First-principles data

1. In2Pd8Sb (No. 12): DFT (r2SCAN) mean atomic volume 16 Å³ per atom
2. CdSn2F6·6H2O (P-1): r2SCAN+rVV10 avg. Bader vol. (Cd) 14.8 Å3, avg. Bader vol. (Sn) 25.4 Å3, avg. Bader vol. (O) 19.0 Å3, avg. Bader vol. (H) 1.6 Å3, avg. Bader vol. (F) 16.2 Å3
3. Ba2SrBi2 (P-3m1): r2SCAN+rVV10 theoretical logarithmic volume derivative of the minimum direct bandgap -1.43 eV, bulk modulus 27.2 GPa
4. CsCaMn2Br8 (P-3): hybrid DFT (HSE06) theoretical band gap in one spin channel 5.59 eV
5. YNiRhSi2 (I-4m2): DFT (r2SCAN) N(EF) 0.45 per eV per atom
6. C9H11ClFNPd (No. 2): r2SCAN+rVV10 effective mass of electrons (19° from the normal to the a–c plane) 7.3 m₀, electron effective mass along the c axis 20 m₀, electron effective mass m* along a direction tilted 15° from the reciprocal axis a* 38 m₀
7. CsRbS3Ti (No. 12): r2SCAN+rVV10 ΔHf -1.6 eV per atom
8. As2CaSnZn (No. 36): DFT (r2SCAN) C44 21.6 GPa, C55 22.7 GPa, C66 36.0 GPa
9. YScPtCu (Amm2): DFT (r2SCAN) unscreened Drude plasma energy 3.84 eV, minimum unscreened ħω_p over polarizations 3.13 eV, first (lowest) plasmon energy 12.06 eV, −ε1/ε2 at 633 nm 0.40, absorptance averaged over the solar spectrum in the opaque limit 39 %, light transmittance τv of a 10 nm layer 36 %
10. CaSe4Sn2 (No. 63): r2SCAN+rVV10 Ca-3d N(EF) per eV per Ca atom 0.086, Sn-5s N(EF) per eV per Sn atom 0.26, Sn-5p N(EF) per eV per Sn atom 0.051, Se-4p N(EF) per eV per Se atom 0.24
11. Ce3Cu2Ir2Si4 (No. 71): DFT (r2SCAN) mean atomic volume 19 Å³ per atom
12. Cr5Ti (No. 65): DFT (r2SCAN) ε″ (interband, 0.5 eV) 21, ε″ (interband, 0.75 eV) 12, ε″ (interband, 1 eV) 16, ε″ (interband, 1.25 eV) 24, ε″ (interband, 1.5 eV) 28, ε″ (interband, 2 eV) 26